DFT results

Nb4AlGeC2 [P-6m2] / r2SCAN / formation energy -0.6 eV per atom
MnCO3 [No. 13], neutral vacancy on the carbon sublattice (VC), 40-atom cell, μi = μi(pure element) / r2SCAN (remark: not the ground state) / formation energy 5.4 eV
In3Se4 [No. 166], iridium at the indium position (IrIn) (6-fold site), 1/12 substitution / SevenNet-0 (machine-learned potential) (remark: doubtful: it includes the strain energy of another functional's geometry) / substitution energy 0.8 eV
ordered In0.875Ga0.125Se [No. 156] / LDA / calculated gap between filled and empty levels 0.149 eV
Mg6IrZn [No. 139], platinum at the iridium position (PtIr), with 11.1% platinum / PBEsol / density of states within about 0.4 eV of the Fermi level 0.321 states/eV per atom
Ni3CuAl4 [No. 229], neutral aluminum-on-copper antisite defect (AlCu), 32-atom cell, μi = μi(pure element) / r2SCAN+rVV10 / formation energy 1.0 eV
Ti8C2N3 [C2/m], neutral Ti vacancy (next to 1 C and 3 N), 26-atom cell / r2SCAN / mean outward shift of the defect site's first shell of neighbours 0.073 Å / largest shift of a host atom 0.095 Å
MgTiOs2 [Cmmm] / r2SCAN / density of states within about 0.4 eV of the Fermi level 0.881 states/eV per atom / shear modulus (Hill average) 88.23 GPa / Young's modulus (Hill average) 228.7 GPa / Poisson's ratio (Hill average) 0.296 / longitudinal speed of sound in a polycrystal 4.899 km/s / transverse speed of sound in a polycrystal 2.638 km/s